Simulation summary

With r²SCAN+rVV10 shifted to the HSE06 gap, we obtain for Pb2IBrF2 (space group No. 99) an E_onset (direct absorption, α = 1/μm) of 3.64 eV, a computed blueshift of the absorption onset from the bandgap of 0.65 eV, an E_onset (direct absorption, α = 10/μm) of 4.18 eV, an absorption coefficient at 589 nm from direct transitions of 0.00 per μm and a η_max of an ideal 0.5 μm thick solar cell (direct transitions only) of 0.8 %.
Calculations on ZnGa2VO6 (space group No. 15) with r²SCAN+U shifted to the HSE06 gap yield an E_onset (direct absorption, α = 1/μm) of 2.96 eV, a computed blueshift of the absorption onset from the bandgap of 0.02 eV, an E_onset (direct absorption, α = 10/μm) of 4.82 eV, an absorption coefficient at 589 nm from direct transitions of 0.00 per μm and a η_max of an ideal 0.5 μm thick solar cell (direct transitions only) of 4.3 %.
Calculations on Cs2ZnSiS4 (space group No. 70) with r²SCAN+rVV10 shifted to the HSE06 gap yield an E_onset (direct absorption, α = 1/μm) of 4.83 eV, a computed blueshift of the absorption onset from the bandgap of 0.38 eV, an E_onset (direct absorption, α = 10/μm) of 5.41 eV, an absorption coefficient at 589 nm from direct transitions of 0.00 per μm and a η_max of an ideal 0.5 μm thick solar cell (direct transitions only) of 0.0 %.
With r²SCAN+U shifted to the HSE06 gap, we obtain for Sr3ZnNiO6 (space group No. 167) an E_onset (direct absorption, α = 1/μm) of 3.26 eV, a computed blueshift of the absorption onset from the bandgap of 0.12 eV, an E_onset (direct absorption, α = 10/μm) of 3.45 eV, an absorption coefficient at 589 nm from direct transitions of 0.00 per μm and a η_max of an ideal 0.5 μm thick solar cell (direct transitions only) of 2.4 %.
Calculations on Li7OF5 (space group No. 63) with r²SCAN shifted to the HSE06 gap yield an E_onset (direct absorption, α = 1/μm) of 7.46 eV, a computed blueshift of the absorption onset from the bandgap of 1.18 eV, an E_onset (direct absorption, α = 10/μm) of 7.90 eV, an absorption coefficient at 589 nm from direct transitions of 0.00 per μm and a η_max of an ideal 0.5 μm thick solar cell (direct transitions only) of 0.0 %.
Calculations on AlVO4 (space group No. 2) with r²SCAN shifted to the HSE06 gap yield an E_onset (direct absorption, α = 1/μm) of 4.82 eV, a computed blueshift of the absorption onset from the bandgap of 0.10 eV, an E_onset (direct absorption, α = 10/μm) of 4.99 eV, an absorption coefficient at 589 nm from direct transitions of 0.00 per μm and a η_max of an ideal 0.5 μm thick solar cell (direct transitions only) of 0.0 %.
With r²SCAN shifted to the HSE06 gap, we obtain for Sr3NpO6 (space group No. 148) an E_onset (direct absorption, α = 1/μm) of 5.35 eV, a computed blueshift of the absorption onset from the bandgap of 0.94 eV, an E_onset (direct absorption, α = 10/μm) of 5.48 eV, an absorption coefficient at 589 nm from direct transitions of 0.00 per μm and a η_max of an ideal 0.5 μm thick solar cell (direct transitions only) of 0.0 %.
Calculations on Li2GdDyF8 (space group No. 82) with r²SCAN shifted to the HSE06 gap (remark: 4f levels left out) yield an E_onset (direct absorption, α = 1/μm) of 10.14 eV, a computed blueshift of the absorption onset from the bandgap of 0.04 eV, an E_onset (direct absorption, α = 10/μm) of 11.69 eV, an absorption coefficient at 589 nm from direct transitions of 0.00 per μm and a η_max of an ideal 0.5 μm thick solar cell (direct transitions only) of 0.0 %.
With r²SCAN+rVV10 shifted to the HSE06 gap, we obtain for Cd(SH)2 (space group P-1) an E_onset (direct absorption, α = 1/μm) of 3.53 eV, a computed blueshift of the absorption onset from the bandgap of 0.06 eV, an E_onset (direct absorption, α = 10/μm) of 4.58 eV, an absorption coefficient at 589 nm from direct transitions of 0.00 per μm and a η_max of an ideal 0.5 μm thick solar cell (direct transitions only) of 1.1 %.
With r²SCAN+rVV10 shifted to the HSE06 gap, we obtain for PrBr2Cl (space group P21/m) (remark: 4f levels left out) an E_onset (direct absorption, α = 1/μm) of 4.95 eV, a computed blueshift of the absorption onset from the bandgap of 0.27 eV, an E_onset (direct absorption, α = 10/μm) of 5.34 eV, an absorption coefficient at 589 nm from direct transitions of 0.00 per μm and a η_max of an ideal 0.5 μm thick solar cell (direct transitions only) of 0.0 %.
With r²SCAN shifted to the HSE06 gap, we obtain for Ra5SrO6 (space group C2/m) an E_onset (direct absorption, α = 1/μm) of 3.62 eV, a computed blueshift of the absorption onset from the bandgap of 0.37 eV, an E_onset (direct absorption, α = 10/μm) of 4.67 eV, an absorption coefficient at 589 nm from direct transitions of 0.00 per μm and a η_max of an ideal 0.5 μm thick solar cell (direct transitions only) of 0.8 %.
Calculations on Rb2TiSi6O15 (space group No. 9) with r²SCAN shifted to the HSE06 gap yield an E_onset (direct absorption, α = 1/μm) of 5.58 eV, a computed blueshift of the absorption onset from the bandgap of 0.03 eV, an E_onset (direct absorption, α = 10/μm) of 5.84 eV, an absorption coefficient at 589 nm from direct transitions of 0.00 per μm and a η_max of an ideal 0.5 μm thick solar cell (direct transitions only) of 0.0 %.
Calculations on Rb3CaMn2Br9 (space group No. 164) with r²SCAN+U+rVV10 shifted to the HSE06 gap yield an E_onset (direct absorption, α = 1/μm) of 5.02 eV, a computed blueshift of the absorption onset from the bandgap of 0.16 eV, an E_onset (direct absorption, α = 10/μm) of 5.10 eV, an absorption coefficient at 589 nm from direct transitions of 0.00 per μm and a η_max of an ideal 0.5 μm thick solar cell (direct transitions only) of 0.0 %.
Calculations on K2Cd3Br8 (space group No. 12) with r²SCAN+rVV10 shifted to the HSE06 gap yield an E_onset (direct absorption, α = 1/μm) of 4.40 eV, a computed blueshift of the absorption onset from the bandgap of 0.23 eV, an E_onset (direct absorption, α = 10/μm) of 5.10 eV, an absorption coefficient at 589 nm from direct transitions of 0.00 per μm and a η_max of an ideal 0.5 μm thick solar cell (direct transitions only) of 0.0 %.
Calculations on CaAlPaO5 (space group No. 15) with r²SCAN shifted to the HSE06 gap yield an E_onset (direct absorption, α = 1/μm) of 5.67 eV, a computed blueshift of the absorption onset from the bandgap of 0.23 eV, an E_onset (direct absorption, α = 10/μm) of 6.12 eV, an absorption coefficient at 589 nm from direct transitions of 0.00 per μm and a η_max of an ideal 0.5 μm thick solar cell (direct transitions only) of 0.0 %.
With r²SCAN+rVV10 shifted to the HSE06 gap, we obtain for CsDyZnSe3 (space group Cmcm) (remark: 4f levels left out) an E_onset (direct absorption, α = 1/μm) of 3.15 eV, a computed blueshift of the absorption onset from the bandgap of 0.15 eV, an E_onset (direct absorption, α = 10/μm) of 3.73 eV, an absorption coefficient at 589 nm from direct transitions of 0.00 per μm and a η_max of an ideal 0.5 μm thick solar cell (direct transitions only) of 2.8 %.
Calculations on Mn3Al4Cr2O12 (space group No. 12) with r²SCAN+U shifted to the HSE06 gap yield an E_onset (direct absorption, α = 1/μm) of 4.64 eV, a computed blueshift of the absorption onset from the bandgap of 0.19 eV, an E_onset (direct absorption, α = 10/μm) of 5.37 eV, an absorption coefficient at 589 nm from direct transitions of 0.00 per μm and a η_max of an ideal 0.5 μm thick solar cell (direct transitions only) of 0.0 %.
Calculations on Na2Co3Cl8 (space group R-3m) with r²SCAN+U shifted to the HSE06 gap yield an E_onset (direct absorption, α = 1/μm) of 4.60 eV, a computed blueshift of the absorption onset from the bandgap of 0.28 eV, an E_onset (direct absorption, α = 10/μm) of 5.31 eV, an absorption coefficient at 589 nm from direct transitions of 0.00 per μm and a η_max of an ideal 0.5 μm thick solar cell (direct transitions only) of 0.0 %.
With r²SCAN+U shifted to the HSE06 gap, we obtain for Bi2NiTiO6 (space group No. 146) an E_onset (direct absorption, α = 1/μm) of 3.92 eV, a computed blueshift of the absorption onset from the bandgap of 0.16 eV, an E_onset (direct absorption, α = 10/μm) of 4.06 eV, an absorption coefficient at 589 nm from direct transitions of 0.00 per μm and a η_max of an ideal 0.5 μm thick solar cell (direct transitions only) of 0.1 %.
Calculations on C10H23NO4 (space group No. 2) with r²SCAN+rVV10 shifted to the HSE06 gap yield an E_onset (direct absorption, α = 1/μm) of 5.51 eV, a computed blueshift of the absorption onset from the bandgap of 0.32 eV, an E_onset (direct absorption, α = 10/μm) of 5.96 eV, an absorption coefficient at 589 nm from direct transitions of 0.00 per μm and a η_max of an ideal 0.5 μm thick solar cell (direct transitions only) of 0.0 %.
With r²SCAN+U shifted to the HSE06 gap, we obtain for LiCr(CO3)(SO4) (space group No. 4) an E_onset (direct absorption, α = 1/μm) of 4.95 eV, a computed blueshift of the absorption onset from the bandgap of 0.12 eV, an E_onset (direct absorption, α = 10/μm) of 5.75 eV, an absorption coefficient at 589 nm from direct transitions of 0.00 per μm and a η_max of an ideal 0.5 μm thick solar cell (direct transitions only) of 0.0 %.
With r²SCAN+rVV10 shifted to the HSE06 gap, we obtain for K3BiSc2Se6 (space group No. 12) an E_onset (direct absorption, α = 1/μm) of 3.22 eV, a computed blueshift of the absorption onset from the bandgap of 0.34 eV, an E_onset (direct absorption, α = 10/μm) of 3.26 eV, an absorption coefficient at 589 nm from direct transitions of 0.00 per μm and a η_max of an ideal 0.5 μm thick solar cell (direct transitions only) of 2.4 %.
With r²SCAN shifted to the HSE06 gap, we obtain for Li5NbO5 (space group No. 12) an E_onset (direct absorption, α = 1/μm) of 4.92 eV, a computed blueshift of the absorption onset from the bandgap of 0.29 eV, an E_onset (direct absorption, α = 10/μm) of 5.39 eV, an absorption coefficient at 589 nm from direct transitions of 0.00 per μm and a η_max of an ideal 0.5 μm thick solar cell (direct transitions only) of 0.0 %.
Calculations on C6H6N6S (space group No. 14) with r²SCAN+rVV10 shifted to the HSE06 gap yield an E_onset (direct absorption, α = 1/μm) of 4.79 eV, a computed blueshift of the absorption onset from the bandgap of 0.01 eV, an E_onset (direct absorption, α = 10/μm) of 4.97 eV, an absorption coefficient at 589 nm from direct transitions of 0.00 per μm and a η_max of an ideal 0.5 μm thick solar cell (direct transitions only) of 0.0 %.